Computed values

tetragonal HfAu<sub>2</sub> (space group I4/mmm) / r2SCAN meta-GGA (remark: elastically unstable) / density: 17.3 g/cc
monoclinic Ba<sub>5</sub>Bi<sub>5</sub>O<sub>13</sub> (space group C2) / r2SCAN meta-GGA / density: 7.66 g/cc
Fe2AlO4 (space group I-4m2) / r2SCAN+U / density: 4.72 g/cc
orthorhombic Ag<sub>2</sub>InF<sub>5</sub> (space group Cmcm) / r2SCAN meta-GGA / density: 5.11 g/cc
hexagonal Ti<sub>5</sub>CuSn<sub>3</sub> (space group P6<sub>3</sub>/mcm) / r2SCAN meta-GGA / density: 6.82 g/cc
YAgGe2S6 (space group C2/c) / r2SCAN meta-GGA / density: 3.84 g/cc
monoclinic Li<sub>10</sub>PbSi<sub>2</sub>O<sub>10</sub> (space group C2/m) / r2SCAN meta-GGA / density: 3.61 g/cc
tetragonal Sr<sub>2</sub>Pt<sub>4</sub>CuSn<sub>3</sub> (space group P-4m2) / r2SCAN meta-GGA / density: 10.3 g/cc
rhombohedral Ba<sub>2</sub>Pt<sub>2</sub>Al (space group R-3m) / r2SCAN+rVV10 (remark: elastically unstable) / density: 7.25 g/cc
cubic La<sub>2</sub>Bi<sub>2</sub>O<sub>7</sub> (space group Fd-3m) / r2SCAN meta-GGA / density: 7.70 g/cc
orthorhombic Na<sub>3</sub>La<sub>2</sub>(BO<sub>3</sub>)<sub>3</sub> (space group Amm2) / r2SCAN meta-GGA / density: 4.09 g/cc
rhombohedral LaHf<sub>2</sub>Co<sub>9</sub> (space group R-3m) / r2SCAN meta-GGA / density: 10.2 g/cc
beta-SnSe / r2SCAN+rVV10 / density: 6.21 g/cc [experiment: SnSe (orthorhombic, Pnma): density 6.18 g/cm³]
AgScSnTe3 (space group P21/m) / r2SCAN+rVV10 / density: 6.48 g/cc
monoclinic Ba<sub>7</sub>Ca<sub>5</sub> (space group C2/m) / r2SCAN meta-GGA / density: 2.84 g/cc
rhombohedral Mg<sub>4</sub>PdPt<sub>3</sub> (space group R-3m) / r2SCAN meta-GGA (remark: elastically unstable) / density: 10.6 g/cc